Simulation summary

r2SCAN+rVV10 gives C8H12CuN6O6S2 (space group P21/c) an energy separation between the spin-up and spin-down valence band maxima of 0.38 eV and an onset of opposite-spin states above the bottom of the conduction band of 1.68 eV. DFT (r2SCAN) gives Y₃NiPt₂In₃ (space group P-62m, hexagonal) a number of electrons in occupied 5s states per In atom of 1.1, a centre of gravity of the occupied In 5s states with respect to the Fermi energy of -5.88 eV, a number of electrons in occupied 5p states per In atom of 2.3 and a centre of gravity of the occupied In 5p states with respect to the Fermi energy of -2.64 eV. DFT (r2SCAN) predicts that CrMnRh₄Al₂ (space group P4/mmm, tetragonal) has a number of electrons in occupied 3p states per Al atom of 2.2 and a centre of gravity of the occupied Al 3p states with respect to the Fermi energy of -3.89 eV. r2SCAN+rVV10 gives Rb₂PaSb₂S₆ (space group C2/m, monoclinic) a formation energy per atom of -1.11 eV/atom. r2SCAN+rVV10 predicts that C₂₂H₃₀MgN₄O₁₂ (space group P-1, triclinic) has an avg. Bader charge (N) of -1.35 e, an avg. Bader charge (H) of 0.28 e, an avg. Bader charge (Mg) of 1.79 e, an avg. Bader charge (C) of 0.49 e and an avg. Bader charge (O) of -1.29 e. DFT (r2SCAN) predicts that AgNiTiS₃ (space group P2₁/m, monoclinic) has an average spin moment per Ni atom including induced moments of 0.79 μ_B. DFT (r2SCAN) gives HgZnPdF₆ (space group P-31c, trigonal) an energy separation to the next valence band of the same spin of 0.00 eV. r2SCAN+rVV10 predicts that C₁₁H₉Cl₂NO₂ (space group P-1, triclinic) has a formation energy per atom of -0.11 eV/atom.